Simulation summary

compound  space group  system  theory  remark  result
glassy InGaZnO<sub>4</sub>  -  Ga atom (bonded to 4 O; 2.77 Å from the defect) at an O vacancy holding one H (charge +1; as H on metal; the missing O was bonded to 1 In, 2 Ga and 1 Zn; nearest metals Ga at 1.9 Å, Zn at 2.1 Å, In at 2.3 Å, Ga at 2.5 Å and Ga at 2.9 Å)  HSE06 on r2SCAN geometries  such values missed their lab check; a learned potential made the glass  ⁷¹Ga quadrupole coupling constant (C_Q) 15.2 MHz
amorphous SiO<sub>2</sub> with 4.1×10¹⁴ OH/cm²  -  reaction O-[C3H9Si]* + Hf(NEtMe)4 → O-Hf(NEtMe)3* + [C3H9Si]NEtMe (Hf(NEtMe)4 = tetrakis(ethylmethylamido)hafnium) at a full inhibitor layer of (dimethylamino)trimethylsilane (bound by SiMe3(NMe2) + H* → SiC3H9* + C2H7N; 2.8 per nm²), less one molecule per cell,, A = 1.45 nm² per cell  optB88-vdW//r2SCAN+rVV10  not checked against measurements; one patch of a glass that a learned potential made; the slab has a lower form  saddle-point energy relative to the isolated reactants 1.22 eV; E<sub>a</sub> from the adsorbed state 2.41 eV; ΔE<sub>rxn</sub> (separated reactants → adsorbed products) -0.31 eV
hexagonal Ru (ruthenium)  P6<sub>3</sub>/mmc  tantalum on a ruthenium site at an I2-type (0001) stacking fault  r2SCAN  this method missed its lab check  Δγ per 1% of sites (dilute random solution estimate) -14.5 mJ/m²